Within DFT (r2SCAN), Rh-site Ta at the [1-10] symmetric tilt Σ3 (111) grain boundary in CsCl-type RhAl (substituting on the most open Rh site, one solute atom per 0.61 nm²) (remark: not checked against measurements) is found to have a solute segregation energy, referenced to a substitutional site in bulk RhAl (negative values favour segregation) of -1.73 eV. Within DFT (r2SCAN), Co_Rh at the RhAl(110)/α-quartz SiO2(0001) coincidence interface with O-terminated SiO2 (substituting on the most open Rh site, one solute atom per 1.25 nm², matched at 10:6 surface cells, rotated by 0°, SiO2 strained by 0.9% and -1.1%) (remark: not checked against measurements; an idealized interface, with no sites tried inside the SiO2; the partner has distorted) is found to have a solute segregation energy, referenced to a substitutional site in bulk RhAl (negative values favour segregation) of -1.75 eV.